[LDA] TaNbB2 [Amm2], (010) surface, 9.8 Å film: density of states within about 0.2 eV of the Fermi level = 0.508 states/eV per atom
[rev-vdW-DF2] ordered Ta0.5Nb0.5Tc, film, in (110) orientation,, about 9 Å thick: density of states within about 0.2 eV of the Fermi level = 0.812 states/eV per atom